| crystal | symmetry | theory | mean Ca Bader volume [Å³] | mean Mg Bader volume [Å³] | mean Tc Bader volume [Å³] | mean O Bader volume [Å³] |
|---|---|---|---|---|---|---|
| Ca2MgTcO6 | P21/c | r²SCAN | 11.4 | 4.5 | 8.7 | 13.0 |